Formula & Symmetry & Case & Method & Remark & Result \\
\hline
layer of (CH$_3$)$_3$CN adsorbed on the silicon-terminated (10$\bar{1}$1) face of hexagonal-phase MoSi$_2$ & - & 1.78 nm² cell & rev-vdW-DF2 & the surface itself rearranges; at best metastable in rev-vdW-DF2; may be far too high, as forms that rebuild the surface were set aside & work function at an adsorbate density of 5.1 nm⁻² 2.75 eV; mean net charge per adsorbate from Bader analysis, coverage 5.1 per nm² -1.51 e \\
amorphous InGaZnO4 & - & O atom (bonded to 1 In, 2 Ga and 1 Zn; 2.77 Å from the defect) at an O vacancy holding one H (charge -1; as H on metal; the missing O was bonded to 1 In, 1 Ga and 1 Zn; nearest metals Zn at 2.0 Å, In at 2.1 Å, Ga at 2.2 Å, Ga at 2.6 Å and Ga at 2.9 Å) & HSE06 on r2SCAN geometries & such values missed their lab check; a learned potential made the glass; it may ionize in a larger cell; metals trap two of the electrons, and in HSE06 such forms are almost never as stable as charge +1 & ¹⁷O C_Q -3.19 MHz \\
reaction SiF$_3$-OSiH$_3$ + HF + H$_3$PO$_4$ (aq, Si-O cleavage, SiO$_2$ cluster model) & - & 3 further explicit waters, etchant at 1 mol/L, its parts already together, associative path & ωB97M-V/C-PCM//B3LYP-D4 & this method missed its lab check & G(TS4) − G(separated reactants) for Si–O cleavage with H transfer at 25 °C 44.8 kJ mol⁻¹; ΔG of the product complex vs. separated reactants (25 °C) 35.1 kJ mol⁻¹ \\
loss of one H atom from adsorbed Ta(C$_2$H$_5$)F$_4$ to the surface, forming Ta(C$_2$H$_4$)F$_4$* and H*, on Al-terminated Al$_3$Ta(110) & - & - & optB88-vdW//rev-vdW-DF2 & this method puts whole depositions too far uphill & ΔE$_{rxn}$ (species adsorbed separately) 0.32 eV \\
the reaction AlI2* → AlI* + I* on Al-terminated Al3Ti(110) & - & - & rev-vdW-DF2 & this method puts whole depositions too far uphill & ΔE$_{rxn}$ (species adsorbed separately) 0.30 eV \\
O vacancy decorated with 2 F atoms near the amorphous Al$_2$O$_3$/amorphous InGaZnO$_4$ interface & - & 0.2 Å into the amorphous InGaZnO4 from interface 1 & HISS & one site in one model; a metastable level in HSE06; the same calculation in HSE06 missed its lab check & E$_t$ − E$_v$ (+2/+1), a-InGaZnO$_4$ 2.27 eV; E$_t$ − E$_v$ (+1/0), a-InGaZnO$_4$ 1.54 eV \\
oxygen vacancy (V_O) in amorphous gallium zinc oxide with Ga:Zn = 5:1 & - & 174-atom sample no. 4, Fermi level at the conduction band minimum, against ½O2 & DD-PBE0 & a learned potential made the glass; not checked against measurements & minimum formation energy among the sites for charge +2 5.11 eV; minimum formation energy among the sites for charge 0 2.64 eV \\
amorphous In-Ga-Zn oxide (In:Ga:Zn = 3:2:1) & - & O vacancy holding one H (charge 0; as H on metal; the missing O was bonded to 1 In, 1 Ga and 1 Zn; nearest metals Zn at 1.9 Å, Ga at 1.9 Å, In at 2.2 Å, Ga at 3.3 Å and Ga at 3.8 Å) & HSE & not checked against measurements; a learned potential made the glass & energy with respect to the mean of the two adjacent charge states (positive means this state is never stable) 1.25 eV \\
W (110), bare & - & MoCl5 adsorbed on a full inhibitor layer of CF3COOH (bound by CF3COOH → C2OF3* + O* + ½ H2; 3.4 per nm²), less one molecule per cell,, 1.48 nm² cell, gas at 10 Pa & transition-state theory on r2SCAN+rVV10 & not checked against measurements; with estimated vibrations & log10(θ) at adsorption-desorption equilibrium for the intact molecule, 400 °C, reactions ignored 0.0 \\
amorphous Ta2O5 with 4.7 OH per nm² & - & bis(ethylcyclopentadienyl)ruthenium adsorbed on a full inhibitor layer of aniline (bound by aniline + OH* → C6H6N* + H2O; 3.9 per nm²), 1.27 nm² cell & transition-state theory on ωB97M-V//r2SCAN+rVV10 & not checked against measurements; one patch of a glass that a learned potential made; the slab has a lower form; with estimated vibrations & Arrhenius activation energy of molecular desorption at 250 °C 0.76 eV; base-10 logarithm of the rate constant for desorption of the intact molecule in s⁻¹ at 150 °C 9.1; base-10 logarithm of the rate constant for desorption of the intact molecule in s⁻¹ at 250 °C 10.9; base-10 logarithm of the rate constant for desorption of the intact molecule in s⁻¹ at 350 °C 12.1 \\
wurtzite AlN & - & aluminum on the nitrogen site, charge 0, spin 1, about C3v symmetry, nucleus: Al with 4 Al at 2.29 to 2.33 Å, part of the defect and with the most spin & HSE & the isotropic part lacks core polarization & isotropic ²⁷Al HFCC -7.64 MHz; axial hyperfine coupling constant b of ²⁷Al with A∥ = a + 2b -31.1 MHz \\
bare Si(100), with buckled dimers (p(2×2)) & - & reaction AlMe3 → AlMe2* + Me* (dissociative adsorption), 1.18 nm² cell & rev-vdW-DF2//r2SCAN+rVV10 & not checked against measurements & reaction energy ΔE (separated reactants → product) -2.53 eV; reaction energy (from the separated reactants to the product, at the best site found) -2.64 eV \\
bare β-Si3N4(10-10) & - & etch step HF(g) → F (on 1 Si) + H (on 1 N), with the surface's N-Si parted (HF splitting its H-F bond, starting over Si and N), 1.32 nm² cell & r2SCAN+rVV10 & - & E$_{HOMO}$ − E$_{vac}$ of the slab before reaction -5.13 eV; energy of the lowest unoccupied state of the initial slab, referenced to vacuum -3.27 eV; Δμ$_⊥$ per cell (initial surface → TS, outward positive) 0.17 e Å \\
dissociation of adsorbed Co(CH$_2$CHCH$_2$)(CO) into adsorbed Co(CO) and CH$_2$CHCH$_2$ on the Si-terminated CoSi$_2$(111) surface & - & - & harmonic transition-state theory on r2SCAN+rVV10//rev-vdW-DF2 & the same calculation in rev-vdW-DF2 missed its lab check on barriers & log10(k$_f$/s⁻¹) at 200 °C 6.5; log10(k$_f$/s⁻¹) at 300 °C 7.9; log10(k$_f$/s⁻¹) at 400 °C 8.8; log10(k$_{rev}$/s⁻¹) at 300 °C, per site at unit coverages 3.1 \\
Sn4As3 & R-3m & r2SCAN structure & PBEsol + Boltzmann transport with a constant mean free path & not checked against measurements; without dispersion, so weakly bound layers or chains may lie too far apart & [ρ(B) − ρ(0)]/ρ(0) (orbital, B ⊥ J, mean of three axes, Bλ = 100 T nm) 4.9 %; [ρ(B) − ρ(0)]/ρ(0) (orbital, B ⊥ J, mean of three axes, Bλ = 1000 T nm) 100 %; orbital Δρ$_∥$/ρ$_0$ averaged over three axes at Bℓ = 100 T·nm 2.7 %; orbital Δρ$_∥$/ρ$_0$ averaged over three axes at Bℓ = 1000 T·nm 49 % \\
amorphous Al$_2$O$_3$ slab with a surface OH density of 7.2 nm⁻² bearing the O-Ru(CO)$_3$(tmm·H)* species from addition of Ru(tmm)(CO)$_3$ to O-H* & - & H2 adsorbed, 1.11 nm² cell & r2SCAN+rVV10 & one patch of a glass that a learned potential made; the precursor's own reaction is doubtful; the slab has a lower form & difference in cell dipole moment, after minus before adsorption (positive if its positive end points outward) 0.02 e Å; vibrational zero-point term in the adsorption energy 0.06 eV; entropy of adsorption in the harmonic approximation at 250 °C and 1 bar -78 J/(mol K) \\
splitting of a free PCl$_2$Br molecule into neutral PCl$_2$ and Br fragments & - & - & PBE0-D3(BJ)//ωB97X-D3(BJ) & not checked against measurements & D_0 2.61 eV \\
Co(CH$_2$CHCH)* → Co* + CH$_2$CHCH* on the Co(0001) surface & - & - & harmonic transition-state theory on rev-vdW-DF2 & this method missed its lab check on barriers; the saddle has no imaginary mode on a rigid slab & log10(k$_f$/s⁻¹) at 200 °C 11.8; log10(k$_f$/s⁻¹) at 300 °C 11.9; log10(k$_f$/s⁻¹) at 400 °C 12.0; log10(k$_{rev}$/s⁻¹) at 300 °C, per site at unit coverages 11.4 \\
splitting of surface-bound Si$_2$H$_6$ into 2 surface-bound SiH$_3$ fragments on molybdenum(110) with a pre-existing oxygen coverage of 8.0 atoms per nm² & - & 1.12 nm² cell & r2SCAN+rVV10//rev-vdW-DF2 & the same calculation in rev-vdW-DF2 missed its lab check on clean surfaces' barriers; the layer rearranges into a higher form than its reference, and a lower one may exist; an adsorbate has partly split; an adsorbed state may be short-lived; it may split as it lands & activation barrier relative to the adsorbed reactant 0.65 eV \\
w-GaN:Nd with Nd at 16.7% of cation sites & - & stress-free, one quasi-random Ga40Nd8N48 cell & HSE & not checked against measurements & thickness-extensional coupling factor squared, k_t² 3.1 % \\
H-free amorphous silicon oxycarbide with 9 at.% C (Si$_{42}$C$_{10}$O$_{64}$ model) & - & one Ne atom, at one cell's lowest site, centred 3.03 Å from the nearest atom of the undisturbed glass, closest contact Ne to O 3.04 Å & PBE0-D3(BJ) on r2SCAN+rVV10 geometries & not checked against measurements; the glass is a bond-switching model & energy of solution from the gas phase (negative if energetically favourable) -0.08 eV \\
Ru (0001), bare & - & (cyclopentadienyl)tris(dimethylamido)hafnium adsorbed on a full inhibitor layer of hexanethiol (bound by HexSH → C6H13S* + ½ H2; 5.7 per nm²), less one molecule per cell,, 1.57 nm² cell, gas at 10 Pa & transition-state theory on optB88-vdW//r2SCAN+rVV10 & not checked against measurements; with estimated vibrations & log10(θ) at adsorption-desorption equilibrium for the intact molecule, 250 °C, reactions ignored -6.6 \\
(10$\bar{1}$4) MnCl$_2$ surface & - & reaction Mn(PMe3)2* + 2 Cl* → Mn vacancy + MnCl2(PMe3)2(g) at a top Mn atom (originally bonded to 5 Cl), 1.58 nm² cell & RPBE//r2SCAN+rVV10 & not checked against measurements; a state may be metastable & etch product desorption energy -0.15 eV \\
amorphous SiO2 with 4.1 OH per nm² & - & (cyclopentadienyl)tris(dimethylamido)hafnium adsorbed on a full inhibitor layer of pivalic acid (bound by tBuCOOH + OH* → C5H9O2* + H2O; 2.8 per nm²), 1.45 nm² cell & rev-vdW-DF2//r2SCAN+rVV10 & not checked against measurements; one patch of a glass that a learned potential made; the slab has a lower form & ΔE$_{ads}$ for the molecularly adsorbed state (negative = stable) -0.83 eV \\
amorphous mixed oxide of indium, gallium and zinc in the atomic proportions 1:3:2 & - & Ga atom (bonded to 5 O at 1.87 to 2.06 Å), defect-free, quenched sample 3 & HSE06 on r2SCAN geometries & such values missed their lab check; a learned potential made the glass & ⁷¹Ga quadrupole coupling C_Q (eQV_zz/h) -15.1 MHz \\
Ir & Fm-3m & free-standing 1.16 nm thick (100) film, 6 atomic layers, with 6.7 H atoms/nm² adsorbed in an ordered layer on the top face, 300 K, current along [011] & PBEsol + non-self-consistent spin-orbit coupling on rescaled r2SCAN geometries & not checked against measurements & G$_{ball}$/W 17.9 G₀/nm; conductance per unit cross-section in the ballistic limit 1.20 ×10¹⁵ S/m²; ballistic conductance per area normalized to the bulk value 0.620; σ/σ$_{bulk}$ in the constant relaxation time approximation with τ = τ$_{bulk}$ 0.424; ballistic conductance relative to the clean film along the same crystal direction 0.824 \\
hydroxylated monoclinic HfO$_2$ ($\bar{1}$11) facet with 2.3 terminal OH and 2.3 μ-OH groups per nm² & - & N atom (bonded to 2 C, and to Hf of the surface) of intact adsorbed pyridine, coverage 0.76 per nm² & r2SCAN ΔSCF on r2SCAN+rVV10 geometries & its lab check passed, but had no case like this & N 1s BE (vs. E$_{vac}$ of the adsorbate-free surface, one-point calibration to experiment) 405.13 eV \\
RhAl & Pm-3m & free-standing 0.84 nm thick (110) film, 4 atomic layers & r²SCAN & - & relaxed interlayer distance between layers 1 and 2 from the top 2.091 Å; relaxed interlayer distance between layers 2 and 3 from the top 2.092 Å; relaxed interlayer distance between layers 3 and 4 from the top 2.091 Å \\
amorphous mixed oxide of indium, gallium and zinc in the atomic proportions 1:2:1 & - & O atom (bonded to 1 In, 2 Ga and 1 Zn; 2.35 Å from the defect) at an O vacancy holding two H (charge 0; as two H on metals; the missing O was bonded to 1 Ga and 3 Zn; nearest metals Zn at 1.7 Å, Zn at 1.9 Å, Zn at 1.9 Å, Ga at 2.4 Å and In at 3.5 Å) & r²SCAN & not checked against measurements; a learned potential made the glass; includes a lasting rearrangement of the glass; with the core hole its sign may differ & ΔE$_B$(O 1s, initial state) with respect to the pristine-film O average 0.38 eV; initial-state O 1s core-level binding energy shift relative to the same atom in the defect-free structure 0.77 eV \\
gas-phase reaction Zr(SiMe3)(OMe)3 → Zr(OMe)3 + SiMe3 & - & - & r2SCAN-D4//PBE0-D3(BJ) & not checked against measurements & bond dissociation enthalpy (BDE) at 298 K 221.9 kJ mol⁻¹ \\
Ni(EtCp)2 adsorbed on Ni-terminated δ-Ni2Si(100) (axes b < a < c) precovered with 22.9 Ni per nm² & - & 1.57 nm² cell & r2SCAN+rVV10//rev-vdW-DF2 & the same calculation in rev-vdW-DF2 missed its lab check on clean surfaces; may include the slab's own magnetism & E$_{ad}$ (negative = bound) -2.29 eV; change in adsorption energy relative to the clean surface (positive = weaker binding) -0.28 eV \\
bixbyite In2O3 & Ia-3 & Si on In's site next to Si on In's site, charge +2, on the In site with 6 O at 2.13 to 2.23 Å, atom: Si with 4 O at 1.66 to 1.69 Å, part of the defect & PBEsol ΔSCF on r2SCAN geometries & such values missed their lab check; the frozen core may make Si's shifts 10 to 20% too large & Si 2p XPS chemical shift vs. Si on the In site (q = +1) -0.27 eV \\